{"compound": "brookite (titania)", "system": "(001) slab", "method": "r²SCAN", "surface energy [J/m2]": 1.05, "observed": "TiO2 (brookite, Pbca): mean surface energy = 1 J/m² (calorimetry)"}
{"compound": "S8SeTa3", "space_group": "P21/m", "system": "(101) slab", "method": "r2SCAN+rVV10", "surface energy [J/m2]": 0.31}
{"compound": "CdZnCl4", "space_group": "P-42m", "system": "(001) surface", "method": "r2SCAN+rVV10", "surface energy [J/m2]": 0.10}
{"compound": "Hg2Pt", "space_group": "P-3m1", "system": "(10-10) slab", "method": "r2SCAN+rVV10", "surface energy [J/m2]": 0.36}
{"compound": "Ba2HfO6Ta", "space_group": "Fm-3m", "system": "(111) slab", "method": "r²SCAN", "surface energy [J/m2]": 1.46}
{"compound": "cesium hexabromotantalate(V)", "space_group": "R-3", "system": "(10-11) slab", "method": "r2SCAN+rVV10", "surface energy [J/m2]": 0.21}
{"compound": "LaGa6", "space_group": "P4/mmm", "system": "(110) surface", "method": "r²SCAN", "surface energy [J/m2]": 0.87}
{"compound": "Co2S4Zn", "space_group": "Fd-3m", "system": "(100) slab, spin-paired calculation", "method": "r²SCAN", "remark": "may be polar", "surface energy [J/m2]": 1.08}
{"compound": "silicon monosulfide", "space_group": "Cmc21", "system": "(010) slab", "method": "r2SCAN+D4", "surface energy [J/m2]": 0.11}
{"compound": "Fe3Rh", "space_group": "I4/mmm", "system": "(100) slab", "method": "r²SCAN", "surface energy [J/m2]": 2.52}
{"compound": "MoTc2Si", "space_group": "P4/mmm", "system": "(001) surface", "method": "GGA-PBEsol", "surface energy [J/m2]": 2.60}
{"compound": "InN2Y", "space_group": "P3m1", "system": "(01-11) slab", "method": "r²SCAN", "remark": "may be polar", "surface energy [J/m2]": 1.39}
{"compound": "BaLaN4", "space_group": "C2", "system": "(111) slab", "method": "r²SCAN", "surface energy [J/m2]": 0.59}
{"compound": "CdIn2P4Sn", "space_group": "I-42m", "system": "(001) slab", "method": "r2SCAN+rVV10", "remark": "may be polar", "surface energy [J/m2]": 0.97}
{"compound": "CdIn3P5Sn", "space_group": "C2221", "system": "(501) slab", "method": "r2SCAN+rVV10", "surface energy [J/m2]": 0.86}
{"compound": "GeYZn", "space_group": "P63/mmc", "system": "(10-14) slab", "method": "r²SCAN", "surface energy [J/m2]": 1.19}